DFT results

Task: estimate the rev-vdW-DF2 result for an ordered monolayer of the phosphonic acid C12H27O3P (R-PO(OH)2 → RPO3H* + ½ H2, R = dodecyl) on clean Cu(100) (remark: this kind of calculation missed its lab check; at one density or more, a proton has passed between the heads, so the equation gives their average form).
Answer: packing density with the lowest energy per molecule among 3.94, 4.51 and 5.26 4.51 molecules/nm²

Task: estimate the BEEF-vdW on rev-vdW-DF2 geometries result for an ordered monolayer of the thiol C12H10S (R-SH → RS* + H*, R = biphenyl-4-yl, H* on a surface anion) on pristine (001) facet of monoclinic-phase HfO2 (remark: this kind of calculation missed its lab check; at one density or more, includes a rearrangement of the surface).
Answer: packing density with the lower energy per molecule (2.53 vs. 3.79) 2.53 molecules/nm²

Q: What does r²SCAN+rVV10 on rev-vdW-DF2 geometries give for an ordered monolayer of the thiol C6H5F9S (R-SH → RS* + H*, R = 1H,1H,2H,2H-perfluorohexyl, H* on a surface anion) on bare α-Al2O3(0001) (remark: this kind of calculation missed its lab check)?
A: The packing density with the lowest energy per molecule among 2.04, 2.56 and 3.41 is 2.04 molecules/nm².